First-principles data

We ran BLYP on HfZrO4 (P21/c) and found that its ΔE (vs. P-4m2 phase) is -31.72 meV atom⁻¹.
When M'-type yttrium tantalate is calculated with PBEsol, the ΔE (vs. P-4m2 phase) is -206.9 meV atom⁻¹.